First-principles data

| Compound | Symmetry | Functional | Result |
|---|---|---|---|
| In$_5$Sn$_2$Bi | Pbam, No. 55 | r2SCAN | bare conduction-electron plasma energy E$_p$ 5.10 eV; smallest eigenvalue of the unscreened plasma frequency tensor 3.90 eV; lowest plasmon energy ħω_pl 11.78 eV; localized surface plasmon resonance quality factor −ε$_1$/ε$_2$ at 633 nm 0.80; solar absorptance α$_s$ (opaque) 22 %; daylight transmittance of a 10 nm film 14 % |
| Au$_2$Zn$_7$ | P$\bar{3}$m1, No. 164 | r2SCAN | bare conduction-electron plasma energy E$_p$ 8.24 eV; smallest eigenvalue of the unscreened plasma frequency tensor 7.80 eV; lowest plasmon energy ħω_pl 13.00 eV; localized surface plasmon resonance quality factor −ε$_1$/ε$_2$ at 633 nm 0.74; solar absorptance α$_s$ (opaque) 22 %; daylight transmittance of a 10 nm film 14 % |
| Y$_3$Ag$_4$In$_2$ | C2/m, No. 12 | r2SCAN | bare conduction-electron plasma energy E$_p$ 3.87 eV; smallest eigenvalue of the unscreened plasma frequency tensor 3.34 eV; lowest plasmon energy ħω_pl 11.62 eV; localized surface plasmon resonance quality factor −ε$_1$/ε$_2$ at 633 nm 0.63; solar absorptance α$_s$ (opaque) 39 %; daylight transmittance of a 10 nm film 43 % |
| Ba$_2$Zn$_4$GeSi$_3$ | P$\bar{4}$m2, No. 115 | r2SCAN | bare conduction-electron plasma energy E$_p$ 4.66 eV; smallest eigenvalue of the unscreened plasma frequency tensor 1.87 eV; lowest plasmon energy ħω_pl 12.48 eV; solar absorptance α$_s$ (opaque) 45 %; daylight transmittance of a 10 nm film 21 %; width of the hyperbolic region 0.37 eV |
| Ta3CrAl2C2 | P3m1 | r2SCAN | bare conduction-electron plasma energy E$_p$ 3.53 eV; smallest eigenvalue of the unscreened plasma frequency tensor 1.82 eV; lowest plasmon energy ħω_pl 20.58 eV; solar absorptance α$_s$ (opaque) 47 %; daylight transmittance of a 10 nm film 27 %; width of the hyperbolic region 0.00 eV |
| BaNiIrGe$_2$ | I$\bar{4}$m2, No. 119 | r2SCAN | bare conduction-electron plasma energy E$_p$ 3.61 eV; smallest eigenvalue of the unscreened plasma frequency tensor 2.84 eV; lowest plasmon energy ħω_pl 12.66 eV; localized surface plasmon resonance quality factor −ε$_1$/ε$_2$ at 633 nm 0.26; solar absorptance α$_s$ (opaque) 48 %; daylight transmittance of a 10 nm film 37 % |
| Y$_2$Au$_2$Si$_3$ | Cmcm, No. 63 | r2SCAN | bare conduction-electron plasma energy E$_p$ 2.85 eV; smallest eigenvalue of the unscreened plasma frequency tensor 2.04 eV; lowest plasmon energy ħω_pl 15.27 eV; solar absorptance α$_s$ (opaque) 46 %; daylight transmittance of a 10 nm film 21 %; width of the hyperbolic region 0.00 eV |
| Zn$_5$In | C2/m, No. 12 | r2SCAN | bare conduction-electron plasma energy E$_p$ 8.32 eV; smallest eigenvalue of the unscreened plasma frequency tensor 7.30 eV; lowest plasmon energy ħω_pl 11.75 eV; localized surface plasmon resonance quality factor −ε$_1$/ε$_2$ at 633 nm 0.68; solar absorptance α$_s$ (opaque) 20 %; daylight transmittance of a 10 nm film 11 % |